DFT results

r2SCAN run on ordered CdSn0.5Si0.5P2 [No. 82] finished: P c-axis RMS displacement at 298 K = 0.095 Å, 298 K rms displacement ⟨u_⊥c²⟩^(1/2) of phosphorus atoms = 0.091 Å
r²SCAN+rVV10 run on NaOH [No. 11] finished: energy above the convex hull = 10 meV/atom, cohesion energy = 3.57 eV per atom, crystal density = 2.28 g/cc; vs lab value: NaOH (Cmcm): cohesive energy 3.4539 eV per atom (enthalpy of atomisation at 298 K), density 2.03 g/cm³